crystal, space group, method, density of electronic states g(E) within roughly 0.4 eV on either side of the Fermi level [states/eV per atom]
Pt9CuIn2, "P4/mmm, tetragonal", LDA, 0.842